The (110) surface plane of AgAlO2 (silver aluminum oxide) (I-42d) (10.5 Å thick film) was studied in MACE-MPA-0 (machine-learned potential), where its surface energy per unit area equals 1.18 J m-2.
Within DFT-HSE06, Hf2Co2In(100) (P4/mbm) (10.6 Å thick film) (remark: doubtful: it includes the strain energy of another functional's geometry) is found to have a surface energy per unit area of 1.96 J m-2.
Within DFT-r2SCAN, MnIr3(11-20) (P-6m2) (4.0 Å thick film) (remark: doubtful: it includes the strain energy of another functional's geometry) is found to have a surface energy per unit area of 3.02 J m-2.
Within rMS-RPBEl, InSnSb(11-20) (P3m1) (4.3 Å thick film) (remark: doubtful: it includes the strain energy of another functional's geometry) is found to have a surface energy per unit area of 0.32 J m-2.
TiSi2-type RuAl2(010) (6.0 Å thick film) was studied in DFT (LDA) (remark: doubtful: it includes the strain energy of another functional's geometry), where its surface energy per unit area equals 2.64 J m-2.
RhIn4(001) (P4/mmm) (17.9 Å thick film) was studied in DFT-HSE06 (remark: doubtful: it includes the strain energy of another functional's geometry), where its surface energy per unit area equals 0.58 J m-2.
Within r²SCAN+D3(BJ)-ATM, ordered InP0.8Sb0.2(010) (Cm) (4.2 Å thick film) is found to have a surface energy per unit area of 0.60 J m-2.
The (001) surface of Cu8Sn (I4/mmm) (7.4 Å film) was studied in DFT-HSE06 (remark: doubtful: it includes the strain energy of another functional's geometry), where its surface energy per unit area equals 1.17 J m-2.
MnFe2(001) (Fmmm) (11.9 Å thick film) was studied in PET-OMat-S (machine-learned potential), where its surface energy per unit area equals 2.49 J m-2.
The (101) surface of HfTi2Si2 (P4/mbm) (9.0 Å film) was studied in DFT-r2SCAN, where its surface energy per unit area equals 2.44 J m-2.
The (110) surface plane of HoAsO4 (holmium orthoarsenate) (I4_1/amd) (7.5 Å thick film) was studied in SevenNet-0 (machine-learned potential), where its surface energy per unit area equals 0.84 J m-2.
Within SevenNet-l3i5 (machine-learned potential), the (100) surface of YRh2B2C (I4/mmm) (5.6 Å film) is found to have a surface energy per unit area of 1.73 J m-2.
Within DFT-HSE06, CaLaZn(110) (I4mm) (7.6 Å thick film) (remark: doubtful: it includes the strain energy of another functional's geometry) is found to have a surface energy per unit area of 0.66 J m-2.
Within PET-MAD-S 1.6 (machine-learned potential), the (010) surface of PtSi2 (Pnnm) (12.0 Å film) is found to have a surface energy per unit area of 1.52 J m-2.
The (110) surface of Ti4WRu3 (P4/mmm) (10.8 Å film) was studied in PET-MAD-S 1.6 (machine-learned potential), where its surface energy per unit area equals 2.83 J m-2.
ordered Ga0.4Al0.6Sb(100) (I-4m2) (8.7 Å thick film) was studied in BEEF-vdW (remark: doubtful: it includes the strain energy of another functional's geometry), where its surface energy per unit area equals 0.55 J m-2.
The (11-20) surface of VMoC (P3m1) (4.4 Å film) was studied in optB88-vdW (remark: doubtful: it includes the strain energy of another functional's geometry), where its surface energy per unit area equals 3.57 J m-2.
TiNb2Mo3(110) (P4/mmm) (6.7 Å thick film) was studied in DFT-HSE06 (remark: doubtful: it includes the strain energy of another functional's geometry), where its surface energy per unit area equals 2.69 J m-2.
The (101) surface of MoRu3Al2 (P4/mmm) (8.5 Å film) was studied in HISS (remark: doubtful: it includes the strain energy of another functional's geometry), where its surface energy per unit area equals 3.22 J m-2.
Within r²SCAN+SOC, ScAuZnIn(110) (F-43m) (9.4 Å thick film) (remark: doubtful: it includes the strain energy of another functional's geometry) is found to have a surface energy per unit area of 0.95 J m-2.
Within DFT-PBEsol, ordered Mg0.2Cd0.8O(001) (I4/mmm) (11.5 Å thick film) is found to have a surface energy per unit area of 0.62 J m-2.
Within DFT-HSE06, the (010) surface of MgCd3SSe3 (Cm) (10.6 Å film) is found to have a surface energy per unit area of 0.33 J m-2.
Within DFT-HSE06, the (010) surface of KCaBrI2 (P21/m) (9.2 Å film) is found to have a surface energy per unit area of 0.16 J m-2.
Within DFT-r2SCAN, Fr4TlBr5(110) (I4) (16.0 Å thick film) is found to have a surface energy per unit area of 0.15 J m-2.
Within DFT-r2SCAN, KAuSe(100) (Cmcm) (9.7 Å thick film) is found to have a surface energy per unit area of 0.21 J m-2.
Within BEEF-vdW, the (110) surface of HfCu2In (Fm-3m) (6.7 Å film) (remark: doubtful: it includes the strain energy of another functional's geometry) is found to have a surface energy per unit area of 1.44 J m-2.
Within DFT-r2SCAN, Pt2Pd7(10-10) (P-62m) (13.1 Å thick film) is found to have a surface energy per unit area of 1.59 J m-2.
ScZnSn(010) (Pnma) (4.3 Å thick film) was studied in DFT-HSE06 (remark: doubtful: it includes the strain energy of another functional's geometry), where its surface energy per unit area equals 1.02 J m-2.
Pb2Sn2HgS5(010) (Cm) (6.2 Å thick film) was studied in r²SCAN+SOC (remark: doubtful: it includes the strain energy of another functional's geometry), where its surface energy per unit area equals 0.30 J m-2.
KIrS2(11-20) (R-3m) (3.7 Å thick film) was studied in r²SCAN+D3(BJ), where its surface energy per unit area equals 0.87 J m-2.
Ta4Rh(110) (I4/m) (5.0 Å thick film) was studied in MS1 (remark: doubtful: it includes the strain energy of another functional's geometry), where its surface energy per unit area equals 3.41 J m-2.
SrCaGe(10-10) (P-62m) (6.9 Å thick film) was studied in HSE03+SOC (remark: doubtful: it includes the strain energy of another functional's geometry), where its surface energy per unit area equals 0.70 J m-2.